diffusion of the pair of substitutional Sb and a vacancy on Si sites along the (113) twin boundary in C54 TiSi2, with a the shortest axis and c the longest / r2SCAN meta-GGA (remark: not checked against measurements) / segregation energy of the defect from the TiSi2 lattice interior (negative = trapped at the boundary) -2.54 eV